{"compound": "ZnBeS2 (zinc beryllium sulfide)", "space_group": "I-42d", "method": "r²SCAN", "average volume per atom [Å^3/atom]": 16.8}
{"compound": "EuCl5 (europium chloride)", "space_group": "Cmmm", "method": "r2SCAN+rVV10", "average volume per atom [Å^3/atom]": 27.5}
{"compound": "K4MgGa5", "space_group": "Imm2", "method": "r²SCAN", "average volume per atom [Å^3/atom]": 29.0}
{"compound": "half-Heusler SnGaLi", "method": "r²SCAN", "average volume per atom [Å^3/atom]": 21.7}
{"compound": "Ni3PbN (nickel lead nitride)", "space_group": "Pm-3m", "method": "r²SCAN", "average volume per atom [Å^3/atom]": 12.1}
{"compound": "SrPtH4 (strontium platinum hydride)", "space_group": "Immm", "method": "r²SCAN", "average volume per atom [Å^3/atom]": 12.3}
{"compound": "CsNaAc2O4 (cesium sodium actinium oxide)", "space_group": "P-6m2", "method": "r²SCAN", "average volume per atom [Å^3/atom]": 20.6}
{"compound": "YCo3Ge2 (yttrium cobalt germanide)", "space_group": "P6/mmm", "method": "r²SCAN", "average volume per atom [Å^3/atom]": 14.3}